{"compound": "La2(CN2)NCl", "space_group": "Cmmm, No. 65", "system": "at 300 K", "method": "r²SCAN", "third-order anharmonic force in classically sampled thermal configurations as a percent of the harmonic force": 15, "100 × τ_4ph⁻¹/τ_total⁻¹ for heat-carrying modes": 15, "off-diagonal contribution to lattice thermal conductivity in percent": 5}
{"compound": "barium rhodium boride BaRh2B2", "space_group": "I4/mmm, No. 139", "method": "r²SCAN", "high-frequency edge of the phonon DOS [cm^-1]": 642, "DOS-weighted average phonon frequency ωav [cm^-1]": 287, "Debye temperature θD from the average phonon frequency [K]": 550, "widest phononic band gap [cm^-1]": 107, "phonon zero-point energy EZP [meV per atom]": 53.3, "gravimetric heat capacity at constant volume (298 K) [J/(g K)]": 0.281}
{"compound": "strontium calcium antimonide SrCaSb", "space_group": "I4/mmm, No. 139", "system": "at 300 K", "method": "r2SCAN+rVV10", "third-order anharmonic force in classically sampled thermal configurations as a percent of the harmonic force": 17, "100 × τ_4ph⁻¹/τ_total⁻¹ for heat-carrying modes": 11, "off-diagonal contribution to lattice thermal conductivity in percent": 3}
{"compound": "YSc3S6", "space_group": "P21/m", "method": "r²SCAN", "high-frequency edge of the phonon DOS [cm^-1]": 408, "frequency of the highest longitudinal optical (LO) mode at the Γ point [cm^-1]": 408, "DOS-weighted average phonon frequency ωav [cm^-1]": 220, "Debye temperature θD from the average phonon frequency [K]": 422, "widest phononic band gap [cm^-1]": 0, "phonon zero-point energy EZP [meV per atom]": 40.9}
{"compound": "magnesium nickel fluoride MgNiF6", "space_group": "R-3, No. 148", "method": "r2SCAN+U", "rms thermal displacement of Mg atoms parallel to c at 298 K [angstrom]": 0.085, "rms vibrational amplitude of magnesium in a direction perpendicular to c at 298 K [angstrom]": 0.088, "rms thermal displacement of Ni atoms parallel to c at 298 K [angstrom]": 0.069, "rms vibrational amplitude of nickel in a direction perpendicular to c at 298 K [angstrom]": 0.074, "rms thermal displacement of F atoms parallel to c at 298 K [angstrom]": 0.105, "rms vibrational amplitude of fluorine in a direction perpendicular to c at 298 K [angstrom]": 0.102}
{"compound": "barytocalcite Ba0.5Ca0.5CO3", "method": "r²SCAN", "vibrational Helmholtz energy A_vib at 50 K [meV per atom]": 97, "vibrational Helmholtz energy A_vib at 100 K [meV per atom]": 95, "vibrational Helmholtz energy A_vib at 200 K [meV per atom]": 84, "vibrational Helmholtz energy A_vib at 298 K [meV per atom]": 67, "vibrational Helmholtz energy A_vib at 600 K [meV per atom]": -18, "vibrational Helmholtz energy A_vib at 1000 K [meV per atom]": -181}
{"compound": "lanthanum copper tin selenide La3CuSnSe7", "space_group": "P6_3, No. 173", "method": "r²SCAN", "refractive index for light polarized perpendicular to the c axis": 2.857, "index of refraction for c-polarized light": 2.825}
{"compound": "magnesium iron oxide Mg2FeO4", "space_group": "Cmmm, No. 65", "system": "at 600 K", "method": "r2SCAN+U", "heat-carrier mean free path (median) [nm]": 9.9, "median group speed of heat-conducting phonon modes [km/s]": 4.4, "median lifetime of the phonons responsible for heat conduction [ps]": 2.0}
{"compound": "ordered W0.875Mo0.125", "space_group": "Im-3m, No. 229", "method": "r²SCAN", "average linear TEC at T = 100 K [10⁻⁶/K]": 2.8, "average linear TEC at T = 200 K [10⁻⁶/K]": 4.0, "average linear TEC at T = 300 K [10⁻⁶/K]": 4.3, "average linear TEC at T = 400 K [10⁻⁶/K]": 4.5, "average linear TEC at T = 500 K [10⁻⁶/K]": 4.5, "average linear TEC at T = 700 K [10⁻⁶/K]": 4.6}
{"compound": "zinc scandium chromium sulfide ZnScCrS4", "space_group": "Imma, No. 74", "method": "r²SCAN", "remark": "without LO-TO splitting", "highest phonon wavenumber at q = 0 (without LO–TO splitting) [cm^-1]": 394}
{"compound": "Cs2PtH4", "space_group": "P42/mnm", "system": "electrons", "method": "HSE06 + spin-orbit coupling", "max. power factor/τ (T = 300 K) [×10¹⁰ W/(m K² s)]": 19, "max. power factor/τ (T = 600 K) [×10¹⁰ W/(m K² s)]": 34, "max. power factor/τ (T = 900 K) [×10¹⁰ W/(m K² s)]": 42}
{"compound": "ZnO2", "space_group": "Pa-3", "method": "r²SCAN", "orientationally averaged static dielectric constant ε(0)": 9.9, "mean polar phonon frequency [meV]": 53, "mean energy of the phonon modes ⟨Eph⟩ [meV]": 45}